Calculated properties

[RPBE//rev-vdW-DF2] reaction N2H4* → 2 NH2* on Rh(111) precovered with 1.9 (MeCp) per nm², lateral cell area: 1.57 nm² (remark: any barrier to entering the layer is left out): ETS relative to the gas-phase reactant = 0.30 eV
[optB88-vdW//rev-vdW-DF2] the reaction HI* → H* + I* on Ru(0001) precovered with 2.9 CH2CHCH2 per nm², 1.02 nm² cell (remark: the same calculation in rev-vdW-DF2 missed its lab check on clean surfaces' barriers; any barrier to entering the layer is left out): ETS relative to the gas-phase reactant = -0.65 eV